Calculated properties

Within DFT-r2SCAN, CaCuSi3Y (Fmmm, no. 69) is found to have a dip position in the reflection spectrum of 440 nm and a reflectance at the local minimum of the reflection spectrum of 40 %.
Mg6NSn2 (Fm-3m, no. 225) was studied in DFT-r2SCAN, where its dip position in the reflection spectrum equals 620 nm and its reflectance at the local minimum of the reflection spectrum equals 56 %.
Within DFT-r2SCAN, Al3EuGa (I4mm, no. 107) is found to have a dip position in the reflection spectrum of 650 nm and a reflectance at the local minimum of the reflection spectrum of 53 %.
Within DFT-r2SCAN, Ga4La3Si2 (C2/m, no. 12) is found to have a dip position in the reflection spectrum of 490 nm and a reflectance at the local minimum of the reflection spectrum of 41 %.
Within DFT-r2SCAN, Ru2CrGe (P4/mmm) is found to have a dip position in the reflection spectrum of 410 nm and a reflectance at the local minimum of the reflection spectrum of 51 %.
Within DFT-r2SCAN, P3S2SnY6 (C2/m, no. 12) is found to have a dip position in the reflection spectrum of 580 nm and a reflectance at the local minimum of the reflection spectrum of 27 %.
Within DFT-r2SCAN, SbY5Zn2 (I4/mcm, no. 140) is found to have a dip position in the reflection spectrum of 410 nm and a reflectance at the local minimum of the reflection spectrum of 34 %.
Within DFT-r2SCAN, Al6PdRu5 (Immm, no. 71) is found to have a dip position in the reflection spectrum of 620 nm and a reflectance at the local minimum of the reflection spectrum of 34 %.
Ba2IrNZn (P4/mmm, no. 123) was studied in r2SCAN+rVV10, where its dip position in the reflection spectrum equals 650 nm and its reflectance at the local minimum of the reflection spectrum equals 45 %.
Ag4SnTe5 (I4/m) was studied in r2SCAN+rVV10, where its dip position in the reflection spectrum equals 460 nm and its reflectance at the local minimum of the reflection spectrum equals 32 %.
MgY3Zn4 (R-3m, no. 166) was studied in DFT-r2SCAN, where its dip position in the reflection spectrum equals 740 nm and its reflectance at the local minimum of the reflection spectrum equals 48 %.
CoLa2MgTe (P4/mmm, no. 123) was studied in r2SCAN+rVV10, where its dip position in the reflection spectrum equals 580 nm and its reflectance at the local minimum of the reflection spectrum equals 35 %.
Within DFT-r2SCAN, Sc5Cu2Ga5 (C2/m) is found to have a dip position in the reflection spectrum of 670 nm and a reflectance at the local minimum of the reflection spectrum of 51 %.
ScCu6Si2 (P4/mmm) was studied in DFT-r2SCAN, where its dip position in the reflection spectrum equals 520 nm and its reflectance at the local minimum of the reflection spectrum equals 42 %.
HfRh4VZn2 (P4/mmm, no. 123) was studied in DFT-r2SCAN, where its dip position in the reflection spectrum equals 610 nm and its reflectance at the local minimum of the reflection spectrum equals 48 %.
Within DFT-r2SCAN, BaPd4Zn8 (I4/mmm, no. 139) is found to have a dip position in the reflection spectrum of 420 nm and a reflectance at the local minimum of the reflection spectrum of 47 %.
Pt2ScZn3 (P6/mmm, no. 191) was studied in DFT-r2SCAN, where its dip position in the reflection spectrum equals 540 nm and its reflectance at the local minimum of the reflection spectrum equals 41 %.
Al9LaMn2 (P6/mmm, no. 191) was studied in DFT-r2SCAN, where its dip position in the reflection spectrum equals 520 nm and its reflectance at the local minimum of the reflection spectrum equals 52 %.
IrLa6Zn5 (Cmmm, no. 65) was studied in DFT-r2SCAN, where its dip position in the reflection spectrum equals 700 nm and its reflectance at the local minimum of the reflection spectrum equals 57 %.
Ga4Pd3Sr2Zn (P-4m2, no. 115) was studied in DFT-r2SCAN, where its dip position in the reflection spectrum equals 620 nm and its reflectance at the local minimum of the reflection spectrum equals 66 %.
Ca3Ga2Sn2 (C2/m, no. 12) was studied in DFT-r2SCAN, where its dip position in the reflection spectrum equals 600 nm and its reflectance at the local minimum of the reflection spectrum equals 46 %.
TiPd3Sn (Cmcm) was studied in DFT-r2SCAN, where its dip position in the reflection spectrum equals 540 nm and its reflectance at the local minimum of the reflection spectrum equals 49 %.
LaNi2SbSn (P4/nmm, no. 129) was studied in DFT-r2SCAN, where its dip position in the reflection spectrum equals 420 nm and its reflectance at the local minimum of the reflection spectrum equals 37 %.
Within DFT-r2SCAN, CoIrLa4 (Cmmm, no. 65) is found to have a dip position in the reflection spectrum of 430 nm and a reflectance at the local minimum of the reflection spectrum of 43 %.
Al2Cu3Y (P6/mmm, no. 191) was studied in DFT-r2SCAN, where its dip position in the reflection spectrum equals 510 nm and its reflectance at the local minimum of the reflection spectrum equals 36 %.
AsGe2S2 (C2/m, no. 12) was studied in r2SCAN+rVV10, where its dip position in the reflection spectrum equals 520 nm and its reflectance at the local minimum of the reflection spectrum equals 27 %.
Fe2NiTi (P4/mmm, no. 123) was studied in DFT-r2SCAN, where its dip position in the reflection spectrum equals 420 nm and its reflectance at the local minimum of the reflection spectrum equals 53 %.
Within DFT-r2SCAN, La2Pt4GaAl (P-3m1) is found to have a dip position in the reflection spectrum of 500 nm and a reflectance at the local minimum of the reflection spectrum of 40 %.
ZrTiMoCu (F-43m) was studied in DFT-r2SCAN, where its dip position in the reflection spectrum equals 520 nm and its reflectance at the local minimum of the reflection spectrum equals 52 %.
Cr5Pt3 (Cmmm, no. 65) was studied in DFT-r2SCAN, where its dip position in the reflection spectrum equals 610 nm and its reflectance at the local minimum of the reflection spectrum equals 52 %.
Within DFT-r2SCAN, Y6C2Te3S (C2/m) is found to have a dip position in the reflection spectrum of 430 nm and a reflectance at the local minimum of the reflection spectrum of 28 %.
Ir3Zr4 (R-3m, no. 166) was studied in DFT-r2SCAN, where its dip position in the reflection spectrum equals 430 nm and its reflectance at the local minimum of the reflection spectrum equals 38 %.